Computed values

cubic K (1 1 1) (No. 229) (21.2 Å film) was studied in GGA-PBEsol (remark: doubtful: the k-mesh, or the interpolation on it, may be too coarse), where its density of states within about 0.2 eV of the Fermi energy equals 0.872 states/eV per atom.

monoclinic VMoC (No. 8) (under +1% of biaxial strain in the (11-20) plane) was studied in GGA-PBE, where its unit cell dimension a equals 5.217 Å, its lattice parameter b equals 2.965 Å and its c equals 4.622 Å.

Within r2SCAN meta-GGA, a neutral Ti-site vacancy in hexagonal Ti3Se4 (No. 176) (28-atom cell, Se-rich) (remark: doubtful: it includes the strain energy of another functional's geometry) is found to have a formation energy E_f of -0.70 eV.

orthorhombic ordered SrHf0.5Zr0.5O3 (No. 53) was studied in GGA-PBEsol, where its enthalpy of formation equals -3.46 eV per atom.

Within MACE-MPA-0 (machine-learned potential), rhombohedral ScAl3O6 (No. 146) is found to have a bulk elastic modulus of 204 GPa.

Within GGA-PBEsol, rhombohedral ordered In0.5Al0.5P0.5Sb0.5 (11-20) (No. 160) (10.5 Å film) is found to have a specific surface energy of 0.38 J/m².

Within PET-MAD-S 1.6 (machine-learned potential), rhombohedral SrSi2 (11-20) (No. 166) (3.9 Å film) is found to have a specific surface energy of 0.78 J/m².

Within GGA-PBEsol, neutral Li on the In site in tetragonal LiInO2 (under +1.2% of biaxial strain in the (001) plane, 32-atom cell) is found to have a net spin magnetisation per cell of 1.999 μ_B and a maximum site-projected spin moment of 0.190 μ_B.

A sheet of GeIn2Te4 (R-3m) (1 layer) was studied in DFT-LDA, where its cleaving energy equals 0.22 J/m².

orthorhombic ordered Zn0.75Cd0.25Te0.5Se0.5 (No. 35) was studied in r2SCAN meta-GGA, where its directional harmonic mean hole mass ⟨1/mh*⟩⁻¹ equals 0.250 m₀ and its ΔH_mix relative to Zn3CdTe4 (P-43m) and Zn3CdSe4 (P-43m) equals 21.89 meV per atom.

Ge9Si (I-4m2) was studied in r2SCAN meta-GGA, where its unit cell dimension a equals 3.992 Å and its c equals 28.23 Å.

A neutral F-site vacancy (site 3 of 4) in triclinic Na4CuPdF8 (No. 2) (28-atom cell) was studied in r²SCAN+rVV10, where its calculated largest eigenvalue gap in the neighborhood of the Fermi level equals 0.909 eV and its calculated highest occupied to lowest unoccupied eigenvalue gap equals 0.235 eV.